Fe3CoB4 (Imm2) by PBEsol => net moment 0.51 μB/atom